crystal & symmetry & case & method & modulus of rigidity (G) [GPa] & Young's modulus of elasticity [GPa] \\
\hline
K₃Na(SeS)(CO₃) & P3 & - & r2SCAN & 10 & 27 \\
Ti2MoFe4Sn & P4/mmm & - & r2SCAN & 79 & 197 \\
Cr2OsC & R-3m & no spin & r2SCAN & 193 & 483 \\
Ba₂MoTcO₆ & P4/mmm & - & r2SCAN & 101 & 255 \\
Sr₃Al₂P₄ & C2/c & - & r2SCAN & 33 & 83 \\
Nb₃CrFe₂C & Fd3̄m & - & r2SCAN & 119 & 296 \\
D019 ZrNi₃ & - & - & r2SCAN & 78 & 205 \\
V2O2(AsO4) & P212121 & - & r2SCAN+U & 72 & 181 \\
Mg₁₉SbC₂ON₇S₂ & P6₃/mmc & - & r2SCAN & 55 & 140 \\
Ba₂Fe₃CdAs₄ & P4/nmm & - & r2SCAN & 32 & 80 \\
RbSrBr₃ & Pnma & - & r2SCAN & 7 & 19 \\
Cu₄Ti₃O₈ & P2/c & - & r2SCAN & 39 & 104 \\